With r²SCAN, we obtain for I bound to the Ni vacancy in nickel monoaluminide [Pm-3m, no. 221] (I adjacent to 8 Al and 6 Ni) a smallest ħω of the three localized I modes in a rigid host lattice of 17 meV, an intermediate ħω of the three localized I modes in a rigid host lattice of 17 meV and a highest I vibrational frequency ħω in the rigid-lattice approximation of 17 meV.